| Compound | Space group | Theory | Remark | Result | lab value |
|---|---|---|---|---|---|
| Sr$_{2}$CuF$_{6}$ | Cmce | r2SCAN | the magnetic order is undecided | site magnetic moment (max.) 0.76 μ_B; magnetic polarization J 0.09 T; energy of the lowest non-ferromagnetic order relative to the ferromagnetic state 0.0 meV per magnetic atom | - |
| FeCo$_{3}$B$_{4}$ | Pmm2 | r2SCAN | - | site magnetic moment (max.) 1.35 μ_B; magnetic polarization J 0.04 T; modulus of the electron spin polarization P(E$_{F}$) 20 % | - |
| BaCrHO$_{2}$ | Ama2 | r2SCAN | - | site magnetic moment (max.) 2.15 μ_B; magnetic polarization J 0.00 T; energy of the lowest non-ferromagnetic order relative to the ferromagnetic state -118.3 meV per magnetic atom | - |
| Ba4ZnTiOs2O12 | R-3m | r2SCAN+U | - | site magnetic moment (max.) 1.23 μ_B; magnetic polarization J 0.00 T; energy of the lowest non-ferromagnetic order relative to the ferromagnetic state -72 meV per magnetic atom | - |
| Heusler Pd$_{2}$MnGe | Fm$\bar{3}$m | PBE | - | site magnetic moment (max.) 3.86 μ_B; magnetic polarization J 0.81 T; modulus of the electron spin polarization P(E$_{F}$) 1 %; energy of the lowest non-ferromagnetic order relative to the ferromagnetic state 13 meV per magnetic atom | saturation moment per atom = 0.8 μB (L2_1, additional phase present) |
| Sr2TiReO6 | P4/m | r2SCAN+U | - | site magnetic moment (max.) 1.07 μ_B; magnetic polarization J 0.00 T; energy of the lowest non-ferromagnetic order relative to the ferromagnetic state -371 meV per magnetic atom | - |
| MnNpF$_{6}$ | P2$_{1}$/m | r2SCAN | - | site magnetic moment (max.) 4.21 μ_B; magnetic polarization J 0.96 T; energy of the lowest non-ferromagnetic order relative to the ferromagnetic state 1 meV per magnetic atom | - |
| Ba2Co2O5 | Ima2 | r2SCAN+U | - | site magnetic moment (max.) 2.50 μ_B; magnetic polarization J 0.09 T; modulus of the electron spin polarization P(E$_{F}$) 58 %; energy of the lowest non-ferromagnetic order relative to the ferromagnetic state -18 meV per magnetic atom | - |
| MoF3 | Fd-3m | r2SCAN+U | - | site magnetic moment (max.) 1.75 μ_B; magnetic polarization J 0.00 T; energy of the lowest non-ferromagnetic order relative to the ferromagnetic state -18 meV per magnetic atom | MoF3 (rhombohedral VF3 type, R-3c): ordered moment = 3 μB (for Mo, approximate, neutron diffraction) |
| Ag2 Cl6 U1 | P-6, no. 174 | r2SCAN+rVV10 | - | site magnetic moment (max.) 1.92 μ_B; magnetic polarization J 0.00 T; energy of the lowest non-ferromagnetic order relative to the ferromagnetic state -5 meV per magnetic atom | - |
| CrRuAs | Pnma | r2SCAN | - | site magnetic moment (max.) 3.28 μ_B; magnetic polarization J 0.00 T; modulus of the electron spin polarization P(E$_{F}$) 0.0 %; energy of the lowest non-ferromagnetic order relative to the ferromagnetic state -228.6 meV per magnetic atom | - |
| Ni$_{4}$PdPt | C2/m | r2SCAN | - | site magnetic moment (max.) 0.92 μ_B; energy of the lowest non-ferromagnetic order relative to the ferromagnetic state 68 meV per magnetic atom | - |
| GdCl3 | Cmcm | r2SCAN | - | site magnetic moment (max.) 6.96 μ_B; magnetic polarization J 0.80 T; energy of the lowest non-ferromagnetic order relative to the ferromagnetic state 0.0 meV per magnetic atom | GdCl3 (P63/m): saturation magnetisation = 0.845 T (extrapolated to 0 K) |
| MgMn$_{2}$Ga$_{4}$ | P4/mbm | r2SCAN | the magnetic order is undecided | site magnetic moment (max.) 3.46 μ_B; magnetic polarization J 0.00 T; modulus of the electron spin polarization P(E$_{F}$) 0.0 %; energy of the lowest non-ferromagnetic order relative to the ferromagnetic state -15 meV per magnetic atom | - |
| Mn$_{6}$BeB$_{2}$H | Fmmm | r2SCAN | - | site magnetic moment (max.) 2.77 μ_B; magnetic polarization J 0.00 T; modulus of the electron spin polarization P(E$_{F}$) 0.0 % | - |
| BaLu$_{2}$NiO$_{5}$ | Immm | PBE | - | site magnetic moment (max.) 1.38 μ_B; magnetic polarization J 0.00 T; energy of the lowest non-ferromagnetic order relative to the ferromagnetic state -146 meV per magnetic atom | - |